Simulation summary

compound  system  functional  remark  defect level (0/-1) above E_V of a-In3GaZn2O8 [eV]  (0/-1) charge transition level below the CBM of amorphous In3GaZn2O8 [eV]  defect level (0/-1) above E_V of a-HfO2 [eV]  (0/-1) charge transition level below the CBM of amorphous HfO2 [eV]
nitrogen on the oxygen site near the interface of a-HfO2 on a-In3GaZn2O8  d = 0.5 Å from interface 1 into a-HfO2, first shell 2 Hf / 1 In / 1 Zn  DFT-HSE06  one site in one model; a metastable level; this method missed its lab check  0.83  1.43  1.25  4.30